DFT results

1. Zn3MoO5 (P1): r²SCAN (remark: the magnetic order is undecided) magnetic moment 0.03 μB/atom
2. Mn5CP2 (C2/m): r²SCAN+rVV10 magnetic moment 0.00 μB/atom